{"formula": "tetragonal AlMg₂AgS₄ (110)", "sg": "No. 121", "xc": "r²SCAN+rVV10", "surface energy per unit area [J/m^2]": 0.76}
{"formula": "tetragonal HgAgF₄ (111)", "sg": "No. 140", "xc": "r2SCAN", "surface energy per unit area [J/m^2]": 0.49}
{"formula": "monoclinic MgAg₂SiSe₄ (110)", "sg": "No. 7", "xc": "r²SCAN+rVV10", "surface energy per unit area [J/m^2]": 0.38}
{"formula": "tetragonal Ti₃O₄ (100)", "sg": "No. 139", "xc": "PBEsol", "surface energy per unit area [J/m^2]": 1.03}
{"formula": "cubic BeRh₂V (311)", "sg": "No. 225", "xc": "r2SCAN", "surface energy per unit area [J/m^2]": 2.37}
{"formula": "Sr2(CN2)F2", "sg": "Cmce", "case": "(100) surface", "xc": "r²SCAN+rVV10", "surface energy per unit area [J/m^2]": 0.91}
{"formula": "orthorhombic IrSn₇Ag₁₆Te₈S₁₆ (010)", "sg": "No. 42", "xc": "r²SCAN+rVV10", "surface energy per unit area [J/m^2]": 0.40}
{"formula": "LiHf5Te10", "sg": "P-1", "case": "(01-1) surface", "xc": "r²SCAN+rVV10", "surface energy per unit area [J/m^2]": 0.23}
{"formula": "orthorhombic Bi₃Ag (021)", "sg": "No. 44", "xc": "r²SCAN+D4", "surface energy per unit area [J/m^2]": 0.42}
{"formula": "hexagonal Ti₃Cd₂O₈ (112̄0)", "sg": "No. 186", "xc": "r2SCAN", "surface energy per unit area [J/m^2]": 0.86}
{"formula": "rhombohedral CaSbO₃ (011̄2)", "sg": "No. 146", "xc": "r2SCAN", "surface energy per unit area [J/m^2]": 0.66}
{"formula": "K2B2Se7", "sg": "C2/c", "case": "(31-3) surface", "xc": "r2SCAN", "surface energy per unit area [J/m^2]": 0.20}